{"formula": "GeO₆Se₂", "sg": "P2₁/c", "case": "+1% (100) biaxial strain", "xc": "r²SCAN", "cell volume per atom [Å³ per atom]": 14}
{"formula": "ordered LaTe₀.₅S₀.₅", "sg": "R3m", "xc": "r²SCAN+SOC", "average Fermi velocity [10⁵ m/s]": 2.765}
{"formula": "LaSn2", "sg": "Fd-3m", "case": "on the lattice of LaIn2", "xc": "PBEsol", "electron-phonon coupling strength λ": 1.225, "electronic mean free path ℓ at 300 K [nm]": 2.348}
{"formula": "Nb2CrRu", "sg": "Fm-3m", "xc": "HSE06", "density of electronic states g(E) within roughly 0.2 eV on either side of the Fermi level [states/eV per atom]": 0.273}
{"formula": "ordered BaZn₀.₅Cd₀.₅", "sg": "P4/mmm", "xc": "PBEsol", "in-plane ρ0 × λ (⊥ c) [10⁻¹⁶ Ω m²]": 14.73, "c-axis resistivity–mean free path product [10⁻¹⁶ Ω m²]": 14.21, "Hill-averaged Poisson ratio": 0.220, "polycrystalline longitudinal sound velocity [km/s]": 2.898, "vt (polycrystal) [km/s]": 1.736, "Debye characteristic temperature from elastic data [K]": 176.7}
{"formula": "In₃PSe₃TeZn", "sg": "P1", "xc": "BEEF-vdW", "harmonic average of the effective mass of holes over crystal directions [m_0]": 0.203, "mixing energy relative to ZnIn₃PTe₄ and ZnIn₃PSe₄ in the P1 structure [meV atom⁻¹]": 4.189}
{"formula": "BaSe₅Y₂Zn", "sg": "I4/mcm", "xc": "PBEsol", "formation energy [eV per atom]": -1.6}
{"formula": "GaKMg₂O₄", "sg": "I-42m", "xc": "r²SCAN", "formation energy [eV per atom]": -2.3}
{"formula": "Cu2Te2S", "sg": "C2/m", "case": "on the lattice of Ag2Te2S", "xc": "r²SCAN", "remark": "doubtful: a control may not isolate what it is meant to, or may not be quite as described", "density of electronic states g(E) within roughly 0.2 eV on either side of the Fermi level [states/eV per atom]": 0.553}
{"formula": "AlAs₂B₄P₃", "sg": "R3m", "case": "at 1.5 gigapascals", "xc": "SG4", "remark": "without LO-TO splitting", "highest phonon wavenumber at q = 0 (without LO–TO splitting) [cm-1]": 772}
{"formula": "ZrAuIn2", "sg": "P4/mmm", "xc": "HSE06", "density of electronic states g(E) within roughly 0.2 eV on either side of the Fermi level [states/eV per atom]": 0.322, "average Fermi velocity [10⁵ m/s]": 7.169, "G_VRH [GPa]": 48.97, "polycrystalline Young's modulus (Hill) [GPa]": 127.4, "elastic constant C11 [GPa]": 156.6, "elastic constant C12 [GPa]": 85.93}
{"formula": "Ba₂HfO₆Pd", "sg": "Fm-3m", "xc": "PBEsol", "G_VRH [GPa]": 101.9, "polycrystalline Young's modulus (Hill) [GPa]": 255.1, "elastic constant C11 [GPa]": 345.0, "elastic constant C12 [GPa]": 84.50, "elastic constant C44 [GPa]": 86.40}